compound  symmetry  theory  remark  formation energy per atom [eV/atom]
tetragonal TiNi2Al3  P4/mmm, #123  GGA-PBEsol  -  -0.6
monoclinic Hg4STeSe2  Cm, #8  DFT-LDA  doubtful: it includes the strain energy of another functional's geometry  -0.2
W2NbMo  P-1  SevenNet-l3i5 (machine-learned potential)  -  -0.1
monoclinic TiNbC  Cm, #8  SevenNet-0 (machine-learned potential)  -  -0.7